Simulation summary

Compound; Case; Functional; Remark; Result
amorphous Ga-Zn oxide (Ga:Zn = 1:5); "Zn atom (bonded to 3 O; to 5 O without the defect; 3.62 Å from the defect) at an O vacancy holding two H (charge +2; as one H on metal and a hydroxyl; the missing O was bonded to 2 Ga and 1 Zn; nearest metals Ga at 1.7 Å, Zn at 2.0 Å, Ga at 2.9 Å, Zn at 3.0 Å and Ga at 3.3 Å)"; r2SCAN meta-GGA; "such values missed their lab check; a learned potential made the glass; the sign means little, as η is near 1"; "⁶⁷Zn quadrupole coupling constant (C_Q) -46.2 MHz; electric-field-gradient (EFG) asymmetry η 0.92"
indium zinc oxide (amorphous, 1 In per 5 Zn); Zn atom (bonded to 4 O at 1.96 to 2.20 Å), quenched sample no. 3, free of defects; r2SCAN with semicore states; "such values missed their lab check; a learned potential made the glass"; ⁶⁷Zn quadrupole coupling constant (C_Q) 32.6 MHz
amorphous In-Zn oxide (In:Zn = 1:3); "Zn atom (with a share of the trapped electrons; neighbours O at 2.03 and 2.10 Å; H at 1.58 Å; nearest metal Zn at 2.66 Å; 1.28 Å from the defect) at an O vacancy holding one H (charge -1; as H on metal; the missing O was bonded to 1 In and 3 Zn; nearest metals Zn at 1.3 Å, In at 2.0 Å, Zn at 2.1 Å, Zn at 2.3 Å and Zn at 3.1 Å)"; HSE06 on r2SCAN geometries; "such values missed their lab check; a learned potential made the glass; it may ionize in a larger cell; metals trap two of the electrons, and in HSE06 such forms are almost never as stable as charge +1"; "⁶⁷Zn quadrupole coupling constant (C_Q) -26.8 MHz; electric-field-gradient (EFG) asymmetry η 0.80"
gallium zinc oxide (amorphous, 1 Ga per 1 Zn); "Zn atom (bonded to 4 O; 3.85 Å from the defect) at interstitial H (charge +1; as a hydroxyl; nearest metals Ga at 2.4 Å, Zn at 2.5 Å, Ga at 2.6 Å, Zn at 3.1 Å and Zn at 3.1 Å)"; r2SCAN meta-GGA; "such values missed their lab check; a learned potential made the glass; includes a lasting rearrangement of the glass"; "⁶⁷Zn quadrupole coupling constant (C_Q) -31.2 MHz; electric-field-gradient (EFG) asymmetry η 0.41"
gallium zinc oxide (amorphous, 1 Ga per 2 Zn); "Zn atom (bonded to 4 O; 3.33 Å from the defect) at interstitial H (charge +1; as a hydroxyl; nearest metals Zn at 2.3 Å, Zn at 2.4 Å, Ga at 2.6 Å, Zn at 2.7 Å and Zn at 3.1 Å)"; LAK on r2SCAN geometries; "such values missed their lab check; a learned potential made the glass; includes a lasting rearrangement of the glass"; ⁶⁷Zn quadrupole coupling constant (C_Q) -18.5 MHz
amorphous In-Ga-Zn oxide (In:Ga:Zn = 2:1:3); "Zn atom (bonded to 3 O; to 4 O without the defect; 1.91 Å from the defect) at an O vacancy (charge 0; the missing O was bonded to 1 Ga and 3 Zn; nearest metals Ga at 1.6 Å, Zn at 1.7 Å, Zn at 1.9 Å, Zn at 2.4 Å and Zn at 3.4 Å)"; LAK on r2SCAN geometries; "such values missed their lab check; a learned potential made the glass"; ⁶⁷Zn quadrupole coupling constant (C_Q) 17.2 MHz